{"compound": "orthorhombic Al₂Ca₃N₄", "space_group": "Pnna", "system": "600 K", "method": "DFT-r2SCAN", "frequency at 50% cumulative lattice thermal conductivity [cm⁻¹]": 89, "frequency at 90% cumulative lattice thermal conductivity [cm⁻¹]": 486}